Calculated properties

rev-vdW-DF2 gives the band of the Si-Cl stretch of Cl bonded to Si (one mode per cell) at the reacting site before the step SiCl2(g) + Cl* → SiCl3* (at a surface Si atom) on Si(110) covered with adsorbed Cl (1.3 nm² cell) an average length of the bonds undergoing the stretching vibration of 2.062 Å.
PBEsol predicts that the band of the C-H stretch of CH bonded to two C (5 modes per cell) at the reacting site after the step O-H* + SiPh(OMe)3 → O-SiPh(OMe)2* + MeOH on Q³ α-cristobalite SiO2(101) surface (4.9 SiOH nm⁻²) (1.6 nm² cell) (remark: the product may have lower forms) has an average length of the bonds undergoing the stretching vibration of 1.096 Å.
r2SCAN+rVV10 gives the band of the Si-O stretch of O bonded to two Al and Si (mixed with the skeletal bend at Si bonded to three C and O; one mode per cell) at the reacting site after the step O-H* + SiMe3(NMe2) → O-SiMe3* + HNMe2 on hydroxylated α-Al2O3(0001) (15.3 bridging OH/nm²) (1.4 nm² cell) (remark: the product may have lower forms) an average length of the bonds undergoing the stretching vibration of 1.658 Å, a longitudinal interatomic force constant (Cartesian IFC) of the bond of 21.4 eV/Å² and a band composition (share of the assigned motion) of 48 %.